compound; space group; system; functional; remark; result; expt.
tetragonal ordered Mg0.5Zn0.5O(100) surface; P-4m2, #115; 14.6 Å thick film; r2SCAN+D3(BJ)-ATM; -; E_vac − E_CBM 3.41 eV; -
monoclinic ordered Hf0.5Zr1.5NiGeSi; Cm, #8; -; r2SCAN meta-GGA; -; formation enthalpy -0.90 eV atom⁻¹; -
cubic MgPtPdGe(110) surface; F-43m, #216; 6.6 Å thick film; PET-OMAD-S (machine-learned potential); -; surface energy per unit area 0.81 J/m²; -
Sc4C2SbP; P-6m2; -; r2SCAN-L; -; density of electronic states g(E) within roughly 0.4 eV on either side of the Fermi level 0.236 states/eV per atom; -
orthorhombic VAl4O7; Cmcm, #63; neutral vacancy on the vanadium sublattice, 48-atom cell, μ_i = μ_i(pure element); r2SCAN meta-GGA; -; formation energy E_f 3.18 eV; -
cubic ordered Cd0.25Zn0.75O; P-43m, #215; substitutional S on the O site, 1 in every 16 substituted; r2SCAN meta-GGA; -; "lattice parameter along the a axis 4.737 angstrom; mean dopant-site bond length (CN = 4) 2.318 angstrom; change in average atomic volume 2.945 %"; -
trigonal Mo2VSe2Te4; P3m1, #156; -; rVV10; doubtful: the moment doesn't fit the electron count, so bands are partly filled on this k-mesh; highest spin magnetic moment among all atomic sites 1.099 μ_B; -
wurtzite LiBr; P63mc; -; HSE06 hybrid DFT; -; theoretical E_g^dir 6.038 eV; LiBr (rock salt, Fm-3m): band gap = 7.6 eV (mostly low-temperature values)
tetragonal V4Co5(100) surface; I4/mmm, #139; 7.6 Å thick film; r2SCAN meta-GGA; -; E_vac − E_F 4.04 eV; -
monoclinic Cs2Rb2RhO4; Cm, #8; -; r2SCAN meta-GGA; -; formation enthalpy -1.31 eV atom⁻¹; -
hexagonal Ni3AuIn2; P-6m2, #187; neutral vacancy on the In sublattice (9-fold site), 36-atom cell, μ_i = μ_i(pure element); r2SCAN+rVV10; -; formation energy E_f 3.14 eV; -
tetragonal Pt2AuCu5; I4/mmm, #139; -; DFT (PBEsol); -; density of electronic states g(E) within roughly 0.4 eV on either side of the Fermi level 0.440 states/eV per atom; -